Computed values

formula	space group	system	theory	remark	result
Rb2KTcO4	No. 82	at 10 GPa	DFT (PBEsol)	doubtful	static dielectric constant 7
In3Ga3NPSb4	No. 25	-	DFT (r2SCAN)	-	density 5.650 g/cm³; mean distance to the nearest neighbour 2.415 Å; lattice constant a 4.178 Å; lattice constant b 12.75 Å; lattice constant c 5.989 Å; mean distance from In to its nearest neighbour 2.295 Å
Ta3Mg	No. 123	on the lattice of Ta3In	DFT (r2SCAN)	without LO-TO splitting	highest zone-center phonon 288 cm⁻¹
La4NiGa3	Pmm2	-	DFT (r2SCAN)	-	lowest optical phonon at the zone centre (negative if imaginary) -28.90 cm⁻¹